Calculated properties

r2SCAN predicts that the C vacancy in the core of the C-core 90° Lomer dislocation in SiC in F-43m (Burgers vector 1/2⟨110⟩, line along ⟨110⟩, glide plane (001), core structure: 5/7 ring, one defect per 12.3 Å of line) (remark: the crystal between the cell's cores is strongly sheared) has a distance from the dislocation core center to the most stable site, q = +2 of 2.7 Å and an excess Voronoi cell volume in the defect-free core at its preferred segregation site (charge state +2) of -13.3 %.